{"compound": "Sc7In3N2 (scandium indium nitride)", "space_group": "Cmmm", "method": "r2SCAN", "Sc 3d PDOS at EF (states/eV/Sc atom)": 0.71, "In 5s PDOS at EF (states/eV/In atom)": 0.013, "In 5p PDOS at EF (states/eV/In atom)": 0.13, "N 2p PDOS at EF (states/eV/N atom)": 0.021}